At the r2SCAN+rVV10 level, a single Mo adatom at a B step (with a triangular microfacet) of Ir(111) (remark: this method missed its lab check on metal adatoms; the program warned about an electronic state) shows a step-foot adsorption energy, E$_{ads}$ = E(slab+atom) − E(slab) − E(atom) of -5.899 eV.
At the B2GP-PLYP-D3(BJ)//ωB97X-D3(BJ) level, the gas-phase dissociative electron attachment e⁻ + GaMe2(CH2SiMe3) → GaMe2 + CH2SiMe3⁻ (remark: not checked against measurements) shows a thermochemical reaction threshold ΔE(0 K) of 2.53 eV.
According to rev-vdW-DF2, MoCp2 adsorbed on Mo/N-terminated β-Mo2N(001) (remark: this method missed its lab check) has a formation energy relative to Mo(s), CH$_{4}$(g) and H$_{2}$(g) of 8.92 eV.
At the PBE0-D3(BJ) on r2SCAN+rVV10 geometries level, the reaction Si-N + H2O → Si-OH + H-N of one molecule with one Si-N bond in SiN:H (Si-rich, amorphous, H content 13 at.%, model Si$_{52}$N$_{56}$H$_{16}$) (for one representative 1.71 Å Si–N bond, attacked Si coordinated by 4 N, leaving N by 3 Si, at 105° and 117° to the breaking bond) (remark: the same calculation in r2SCAN+rVV10 missed its lab check on reaction energies; the glass is a bond-switching model; other bonds change too; the attacked bond doesn't fully break) shows a ΔE$_{rxn}$ (vs. free molecule + empty glass, negative = favourable) of 0.18 eV.
At the r2SCAN+rVV10 level, the reaction Si-O + NH3 → Si-NH2 + H-O of one molecule with one Si-O bond in carbon-doped oxide (SiCOH) with two CH3 for every three Si (amorphous Si$_{27}$C$_{18}$O$_{45}$H$_{54}$ model) (precursor state, intact molecule beside a representative 1.61 Å bond in a 139° Si–O–Si bridge, target Si bound to 4 O, departing O to 2 Si) (remark: the glass is a bond-switching model) shows a q$_{Bader}$(attacked Si) of 3.26 e, an AIM charge on the departing oxygen atom of -1.63 e, a Bader charge of the nitrogen from the molecule of -1.18 e and a net Bader charge on the transferring H of 0.41 e.
At the optB88-vdW//r2SCAN+rVV10 level, the reaction Mo(CO)6 → Mo(CO)5* + CO* at a full inhibitor layer of (dimethylamino)trimethylsilane (bound by SiMe3(NMe2) → SiC5H14N* + ½ H2; 2.0 per nm²) on bare (110) face of molybdenum (lateral cell area: 1.54 nm²) (remark: not checked against measurements; from a constrained structure, not a true saddle; the inhibitors move aside, over an unknown barrier; the top may be a constrained point on the way into the layer) shows a ΔE$_{TS}$ (vs. separated reactants) of 0.40 eV and a transition-state energy difference between the inhibited and uninhibited surfaces (inhibited − uninhibited, each at its best site) of 4.72 eV.
At the PBEsol level, the band of the antisymmetric N-H stretch of NH2 bonded to Si (one mode per cell) at the reacting site before the step N-HfCl3* + NH3 → N-HfCl2(NH2)* + HCl (earlier: HfCl4 binds at N-H and loses Cl as HCl) on β-Si3N4(0001) with 6.0 NH2 and 6.0 NH per nm² (1.5 nm² cell) shows an avg. bond length (stretching bonds) of 1.019 angstrom.
According to rev-vdW-DF2, Ru(CH2CHCHCH2)(PhEt) adsorbed on Ru(0001) precovered with 7.5 H per nm² (1.59 nm² cell, PhEt: ethylbenzene) has a shortest adsorbate-surface Ru-Ru bond length of 2.55 angstrom, a shortest C–Ru bond length between adsorbate and surface of 2.19 angstrom, a longest Ru-C bond length in the adsorbate of 2.47 angstrom, a length of the longest C-C bond within the adsorbed species of 1.53 angstrom, an intra-adsorbate Ru–H bond length of 1.86 angstrom and an intra-adsorbate C–H bond length of 1.16 angstrom.
According to r2SCAN, an In atom (neighbours O at 2.10, 2.11, 2.12, 2.14 and 2.23 Å; nearest metal Ga at 3.05 Å; 2.47 Å from the defect) at interstitial H (charge 0; as H on metal; nearest metals Ga at 1.9 Å, In at 2.4 Å, In at 2.5 Å, In at 2.6 Å and Ga at 2.9 Å) in amorphous In-Ga-Zn-O (In:Ga:Zn = 3:2:1) (remark: a learned potential made the glass; this method's Ga and In couplings were 30 to 70% too small in two measured radicals; the isotropic part lacks core polarization; this form is never the stable one in HSE06) has an a$_{iso}$(¹¹⁵In) of -132 MHz, a smallest-magnitude principal value of the ¹¹⁵In hyperfine tensor of -130 MHz, a ¹¹⁵In hyperfine coupling tensor principal component (intermediate in magnitude) of -132 MHz and a principal ¹¹⁵In hyperfine coupling constant of greatest magnitude of -135 MHz.
At the r2SCAN level, N on the O site in monoclinic HfO$_{2}$ (3-coordinate O site, mean O–Hf bond length 2.08 Å, spin-only moments 1 μB (charge +4) and 0 μB (charge +3), charge +3 in a higher-lying local minimum) (remark: it has rearranged away from the named sites; one charge is never the lowest (negative U); such values missed their lab check) shows an effective vibrational quantum ħΩ at charge +4 along the generalized coordinate Q between charge states +4 and +3 of 29 meV, a lattice relaxation energy in charge state +3, starting from the relaxed structure of charge state +4 of 1.69 eV, a Huang–Rhys factor in charge state +3, starting from the geometry of charge state +4 of 38, an effective vibrational quantum ħΩ at charge +3 along the generalized coordinate Q between charge states +4 and +3 of 41 meV and an emission bandwidth at 0 K for electron capture by a center of charge +4 of 0.51 eV.
At the LAK ΔSCF on r2SCAN geometries level, a Zr atom (bonded to 6 O at 2.05 to 2.15 Å; 3.5 Å from the defect's centre; 3.4 Å into the monoclinic ZrO2(010) from the electrode's outer plane) at La on Zr's site (2.8 Å into the monoclinic ZrO2(010) from the electrode's outer plane) in a stack of TiN(001)/m-ZrO$_{2}$(010)/TiN(001) (+5.5 O/nm²) (remark: atoms' shifts narrowly missed their lab check; one small model of the interface; includes a wider rearrangement of the stack; a final state screened by an electron from the metal, up to 1 eV under the poorly screened one; the oxide's binding energies are probably too high) shows a ΔBE (Zr 3d, Fermi-referenced solid minus vacuum-referenced ZrF$_{4}$ gas) of -9.02 eV.
According to B2GP-PLYP-D3(BJ)//ωB97X-D3(BJ), the electron-induced dipolar dissociation of gaseous NbCl$_{4}$(NCO) into NbCl$_{4}$⁺ and NCO⁻ (remark: not checked against measurements) has a thermochemical reaction threshold ΔE(0 K) of 7.47 eV.
At the HSE06 ΔSCF on r2SCAN geometries level, an In atom (with a share of the trapped electrons; neighbours O at 2.07, 2.22, 2.32, 2.58 and 2.60 Å; nearest metal Ga at 2.69 Å; 1.82 Å from the defect) at an O vacancy (charge 0; the missing O was bonded to 2 In and 1 Ga; nearest metals Ga at 1.2 Å, In at 1.8 Å, In at 2.6 Å, Ga at 3.3 Å and Zn at 3.6 Å) in amorphous InGaZnO4 of low density (5.53 g/cm³) (remark: not checked against measurements; a learned potential made the glass) shows an In 3d BE shift vs. mean In BE of the defect-free film of -0.54 eV.
According to B3LYP-D4/C-PCM with no outer waters, [VCl$_{2}$(OH)(H$_{2}$O)$_{3}$]+ in aqueous media (octahedrally coordinated, doublet spin state) has an O–H bond length for the most positively charged H of 0.976 angstrom, a zero-point energy correction of 236.2 kJ mol⁻¹ and a CN_V of 6.
According to HSE06, amorphous indium gallium zinc oxide (In:Ga:Zn = 4:1:1 in atomic ratio) with interstitial oxygen (at a site where it rests at charge 0 as a peroxide ion, with O bonded to In at 2.12 Å, In at 2.29 Å, and O bonded to Ga at 2.07 Å, In at 2.17 Å, In at 2.49 Å, Fermi level at the conduction band minimum, against ½O2) (remark: a learned potential made the glass; not checked against measurements, and a related check on crystals missed; one site in one model) has a defect formation energy, q = 0 of 0.73 eV.
At the r2SCAN+rVV10 level, a C atom (bonded to H, C and Si) of gaseous vinyltrimethylsilane (SiMe3(vinyl)) (molecule in isolation) shows a bonded C–H distance of 1.09 angstrom, a r(C-C) of 1.33 angstrom and a bonded C–Si distance of 1.87 angstrom.
According to r2SCAN ΔSCF on HSE06+D3(BJ) geometries, the mean line of the regular Hf atoms inside the amorphous HfO2 in a stack of amorphous HfO$_{2}$/monolayer WS$_{2}$ stack (remark: one small model of the interface) has a difference of the Hf 4f binding energy from that of gaseous HfF4 (the solid's counted from the valence band maximum of monolayer WS2, and the gas's from the vacuum level) of -10.00 eV.
According to PBEsol, a periodically ordered alloy containing 1 Mg_Al per 8 Al lattice sites in AlN in P6$_{3}$mc (wurtzite phase, neutral Al$_{7}$MgN$_{8}$ cell with P3m1 symmetry, sheared on the (10-10) plane in the [-12-10] direction, all other stresses relaxed to zero) (remark: not checked against measurements; earlier instabilities weren't tested) has a theoretical strength in shear τ$_{th}$ (first local maximum of the Cauchy stress) of 12.3 GPa, a critical engineering shear strain at the stress peak of 20 % and a relative change in ideal shear strength τ$_{max}$ vs. the pure host of -27.0 %.
According to r2SCAN+rVV10, HfI$_{4}$ on an amorphous SiO$_{2}$ surface with an Si-CH$_{3}$ density of 4.1 nm⁻² (molecular adsorption, coverage 0.69 nm⁻²) (remark: one small patch, and a learned potential made the glass; at best metastable, as a reacted form is lower in r2SCAN+rVV10) has a shortest bond from adsorbate Hf to surface O of 2.34 angstrom and a largest-magnitude change in Hf-I bond length on adsorption (signed) of 0.138 angstrom.
According to RPBE//rev-vdW-DF2, the reaction CH2C(C)CH2* → CH2C(C)CH* + H* on Al-terminated RuAl(100) precovered with 1.9 tmm per nm² (1.07 nm² cell, tmm: trimethylenemethane) (remark: not checked against measurements) has an energy change of the surface reaction, each species adsorbed on its own of 1.46 eV.
At the RPBE level, a defect pair of W on the Co site and a Co vacancy defect in CaF2-type CoSi$_{2}$ (most stable configuration on the diffusion path) (remark: not checked against measurements) shows a V$_{rel}$ of 5.8 Å3.
At the RPBE//r2SCAN+rVV10 level, an inhibitor layer of butanethiol (bound by BuSH → C4H9S* + ½ H2) on bare Co(0001) (1.47 nm² cell) (remark: r2SCAN+rVV10 missed its lab check on layers' densities and losses) shows a differential reaction energy per molecule between coverages of 4.1 and 4.8 nm⁻² of -0.48 eV, a differential reaction energy per molecule between coverages of 4.8 and 5.4 nm⁻² of -0.12 eV, a differential reaction energy per molecule between coverages of 5.4 and 6.1 nm⁻² of 0.18 eV and a differential reaction energy per molecule between coverages of 6.1 and 6.8 nm⁻² of 4.77 eV.
At the r2SCAN+rVV10//rev-vdW-DF2 level, the elementary step SiH$_{3}$N(CH$_{3}$)$_{2}$* → SiH$_{2}$N(CH$_{3}$)$_{2}$* + H* on Si-terminated MoSi$_{2}$(10-11) (hexagonal phase) (remark: not checked against measurements; the surface itself rearranges) shows an energy change of the surface reaction, each species adsorbed on its own of -1.55 eV.
According to rev-vdW-DF2, the surface reaction CH$_{2}$NH$_{2}$(a) → CH$_{2}$(a) + NH$_{2}$(a) on ZrSi$_{2}$(021) terminated by Si (cell with c < a < b) has a transition-state C–N bond length for the bond being broken of 2.08 angstrom, a TS imaginary mode frequency with a frozen slab (absolute value) of 522 cm-1, a net Bader charge of the adsorbate at the transition state of -1.01 e and a ΔE$_{ZPE}$‡ for the forward reaction of -0.13 eV.